Simulation summary

Calculations on InP/Zn0.625Cd0.375S0.0625Se0.9375 on InP(110) with HSE06 + SOC yield a VBM of InP relative to Zn₀.₆₂₅Cd₀.₃₇₅S₀.₀₆₂₅Se₀.₉₃₇₅ of 0.417 eV, a calculated E_g(InP) of 1.38 eV and a calculated E_g(Zn₀.₆₂₅Cd₀.₃₇₅S₀.₀₆₂₅Se₀.₉₃₇₅) of 1.77 eV. Calculations on the junction between Sr₀.₅Pb₀.₅Hf₀.₇₅Sn₀.₂₅O₃ and SrHfO₃ on SrHfO₃(001) with a dielectric-dependent hybrid + SOC yield a VBM of Sr₀.₅Pb₀.₅Hf₀.₇₅Sn₀.₂₅O₃ relative to SrHfO₃ of 1.10 eV, a calculated E_g(Sr₀.₅Pb₀.₅Hf₀.₇₅Sn₀.₂₅O₃) of 4.36 eV and a calculated E_g(SrHfO₃) of 6.44 eV. With HSE06 + SOC, we obtain for the junction between AlₓGa₁₋ₓSb (x = 0.6875) and CdSe on GaSb(110) a VBM of Al₀.₆₈₇₅Ga₀.₃₁₂₅Sb relative to CdSe of 1.32 eV, a calculated E_g(Al₀.₆₈₇₅Ga₀.₃₁₂₅Sb) of 1.32 eV and a calculated E_g(CdSe) of 1.39 eV. With HSE06 + SOC, we obtain for the junction between Ge and ZnSe₁₋ₓTeₓ (x = 0.1875) on Ge(110) a VBM of Ge relative to ZnSe₀.₈₁₂₅Te₀.₁₈₇₅ of 1.16 eV, a calculated E_g(Ge) of 0.716 eV and a calculated E_g(ZnSe₀.₈₁₂₅Te₀.₁₈₇₅) of 2.02 eV. Calculations on the junction between InₓAl₁₋ₓN (x = 0.0625) and AlₓGa₁₋ₓN (x = 0.625) on Al₀.₆₂₅Ga₀.₃₇₅N(101̄0) with HSE06 + SOC (remark: this method failed a lab check: barrier for holes) yield a VBM of In₀.₀₆₂₅Al₀.₉₃₇₅N relative to Al₀.₆₂₅Ga₀.₃₇₅N of -0.131 eV. With HSE06 + SOC, we obtain for the junction between AlₓGa₁₋ₓN (x = 0.125) and GaN on In₀.₁₈₇₅Ga₀.₈₁₂₅N(0001) (remark: this method failed a lab check: barrier for holes) a VBM of Al₀.₁₂₅Ga₀.₈₇₅N relative to GaN of -0.0758 eV. Calculations on Ba0.5Sr0.5Zr0.5Sn0.5O3/Sr0.5Pb0.5SnO3 on Ba0.5Sr0.5Zr0.5Sn0.5O3(001) with a dielectric-dependent hybrid + SOC yield a VBM of Ba₀.₅Sr₀.₅Zr₀.₅Sn₀.₅O₃ relative to Sr₀.₅Pb₀.₅SnO₃ of -0.941 eV, a calculated E_g(Ba₀.₅Sr₀.₅Zr₀.₅Sn₀.₅O₃) of 6.58 eV and a calculated E_g(Sr₀.₅Pb₀.₅SnO₃) of 3.13 eV. With a dielectric-dependent hybrid + SOC, we obtain for the junction between β-Al₀.₂₅In₀.₅Ga₁.₂₅O₃ and β-(AlₓGa₁₋ₓ)₂O₃ (x = 0.375) on β-Ga₂O₃(010) (remark: this method failed a lab check: barrier for holes) a VBM of β-Al₀.₂₅In₀.₅Ga₁.₂₅O₃ relative to β-Al₀.₇₅Ga₁.₂₅O₃ of 0.100 eV. Calculations on PbZr0.25Ti0.75O3/SrZr0.25Ti0.75O3 on PbZr0.25Ti0.75O3(001) with a dielectric-dependent hybrid + SOC yield a VBM of PbZr₀.₂₅Ti₀.₇₅O₃ relative to SrZr₀.₂₅Ti₀.₇₅O₃ of 1.02 eV, a calculated E_g(PbZr₀.₂₅Ti₀.₇₅O₃) of 2.48 eV and a calculated E_g(SrZr₀.₂₅Ti₀.₇₅O₃) of 3.67 eV. Calculations on the junction between ZnO and Mg₀.₁₈₇₅Cd₀.₁₂₅Zn₀.₆₈₇₅O on ZnO(0001) with HSE06 + SOC (remark: this method failed a lab check: barrier for holes) yield a VBM of ZnO relative to Mg₀.₁₈₇₅Cd₀.₁₂₅Zn₀.₆₈₇₅O of 0.0976 eV. Calculations on the junction between β-AlInₓGa₁₋ₓO₃ (x = 0.25) and β-Ga₂O₃ on β-AlIn₀.₂₅Ga₀.₇₅O₃(001) with a dielectric-dependent hybrid + SOC (remark: this method failed a lab check: barrier for holes) yield a VBM of β-AlIn₀.₂₅Ga₀.₇₅O₃ relative to β-Ga₂O₃ of -0.135 eV. Calculations on the junction between β-(AlₓGa₁₋ₓ)₂O₃ (x = 0.375) and β-Ga₂O₃ on β-Al₀.₂₅In₀.₂₅Ga₁.₅O₃(010) with a dielectric-dependent hybrid + SOC (remark: this method failed a lab check: barrier for holes) yield a VBM of β-Al₀.₇₅Ga₁.₂₅O₃ relative to β-Ga₂O₃ of -0.00455 eV.